DFT results

PBEsol predicts that cubic BaCl2 (space group Fm-3m) (remark: doubtful: the result may have an error that comes from the set-up or the analysis) has an electron effective mass of 0.69 m_e. PBEsol gives rock-salt strontia (-1% biaxial strain in the (111) plane) an electron effective mass of 0.49 m_e. When unstrained SrO (Fm-3m) is measured, the electron mass is 0.77 m_e (polaron, Hall mobility). TASK gives 2H-LiNbS2 (space group P63/mmc) an electron effective mass of 0.58 m_e. PBE+D2 gives w-boron nitride (space group P6₃mc, no. 186) (+1.6% biaxial strain in the (11-20) plane, other dimensions held) an electron effective mass of 0.43 m_e. LDA gives YSc₂GaN₄ (space group Cmmm, no. 65) an electron effective mass of 0.21 m_e. PBEsol gives BeZnS2 (space group P-4m2) (+0.5% uniaxial strain along [100]) an electron effective mass of 0.40 m_e. PBEsol gives rutile stannic oxide (space group P4₂/mnm, no. 136) (at 1.5 GPa) an electron effective mass of 0.18 m_e. In the lab, SnO2 (P42/mnm) at ambient pressure shows an electron mass of 0.3 m_e (density-of-states). LDA predicts that 2H-SnS2 (space group P-3m1) (+1.5% biaxial strain in the (0001) plane, other dimensions held) has an electron effective mass of 0.36 m_e.